First-principles data

Cs₂PtIClBr₂ (Pm); r²SCAN+D3(BJ) (remark: doubtful); me*: 0.76 m_e
Sc₄BiS₂ (P2₁/m), As on the Bi site (AsBi), 1 of 4 replaced; r²SCAN+SOC (remark: doubtful: it includes the strain energy of another functional's geometry); substitutional energy: -1.29 eV
PbMgAsO₄Cl (C2/c); DFT (r2SCAN); formation enthalpy: -1.72 eV/atom
CsMgAgSe₂ (C2/m), neutral missing Ag atom (VAg), 30-atom supercell; revPBE0 (remark: doubtful); calculated largest spacing between adjacent energy levels near the Fermi level: 2.166 eV